Compound; Space group; System; Method; Remark; Result
Ti2Pt2Cu2InAl; P-4m2; -; HSE; -; density of states within about 0.4 eV of the Fermi level 0.276 states/eV per atom
Ta5Mo3; P4/mmm; -; GGA-PBEsol; without LO-TO splitting; highest zone-center phonon frequency 235 cm⁻¹
Hf2Nb2TiC5; R3m; -; HSE; -; density of states within about 0.4 eV of the Fermi level 0.228 states/eV per atom
CaPbBi2As2O12; C2; -; SCAN; doubtful: it includes the strain energy of another functional's geometry; energy of mixing from CaBiAsO6 and PbBiAsO6 in the P312 structure 4.906 meV/atom
Ta3Mo2Fe; P4/mmm; (110) surface, 6.7 Å film; HSE; -; "density of states within about 0.2 eV of the Fermi level 0.658 states/eV per atom; spin polarisation near the Fermi level -13.18 %"
YSc2In3N6; Pmmm; Si_{N} center (next to 4 In and 2 Sc), substitution level 1/24; r²SCAN; -; substitution energy 5.15 eV
Rb2NaRhCl6; P-3m1; (10-10) slab, 6.0 Å thick; r²SCAN; -; surface energy 0.13 J/m²
zinc-blende MgS; -; -; r²SCAN; -; "shear modulus (Hill average) 21.22 GPa; Young's modulus (Hill average) 56.93 GPa; elastic constant C11 75.15 GPa; elastic constant C12 52.27 GPa; elastic constant C44 32.05 GPa; Poisson's ratio (Hill average) 0.342"
NiGaF6; R-3; Cd_{Ga} center, substitution level 1/4; vdW-DF2; doubtful: it includes the strain energy of another functional's geometry; substitution energy 2.74 eV
NpIr2Si2; P4/nmm; (100) slab, 6.1 Å thick; GGA-PBEsol; not the ground state; work function 4.27 eV
Mn3SnGe2; P6/mmm; Pb_{Sn} center, substitution level 1/6; PET-OMat-S (machine-learned potential); -; substitution energy 0.70 eV
Ti4RuAlN2; P-6m2; -; HSE03; -; density of states within about 0.4 eV of the Fermi level 0.450 states/eV per atom